Calculated properties

We ran r2SCAN meta-GGA on Ga-doped SiGe (F-43m, 2.2×10²⁰ cm⁻³, 0.926% of Si sites substituted) (atomically ordered alloy, neutral dopants on a regular lattice, r2SCAN cell of the dopant-free crystal, SOC off) (remark: not checked against measurements) and found that its number of free holes per dopant atom is 1.

We ran ωB97M-V//r²SCAN+rVV10 on the etch step H2O2(g) → H2O (near the surface, with no covalent bond to it) + O (on the site's own Ge and its neighbour Si), with the surface's Ge-Si (the named bond) parted (the first reaction of H2O2 near the Ge-Si dimer bond of (*Si)2(*SiH)GeH; Ge in place of the reacting Si atom) on Si(100)-(2×1), with one H on each dimer atom (1.18 nm² cell) (remark: not checked against measurements) and found that its energy of adsorption before the reaction step (negative if bound) is -0.24 eV and its energy of the product relative to the separated reactants is -4.74 eV.

We ran vdW-DF2 on Si<sub>2</sub>H<sub>6</sub> adsorbed on TiN(111) with a full monolayer of O at the next N lattice sites and 1/3 ML H bonded to the O (non-dissociative adsorption, θ = 1.08 nm⁻²) (remark: not checked against measurements; an idealized termination) and found that its E<sub>ads</sub> (negative for stable adsorption) is -0.43 eV.

We ran RPBE//rev-vdW-DF2 on NH<sub>2</sub>N* → NHN* + H* on Ru(0001) and found that its activation energy from the adsorbed reactant is 1.06 eV.